Computed values

When Na5Cr3F14 (chiolite type) is measured, the saturation moment per atom is 0.135 μB. When Na5Cr3F14 in P21/c, No. 14 is calculated with r²SCAN+U (remark: the magnetic order is undecided), the maximum local moment m_max is 2.40 Bohr magnetons, the volume magnetization μ0M is 0.00 T and the energy gain of the FM state over the most stable alternative spin configuration is -1 meV per magnetic atom.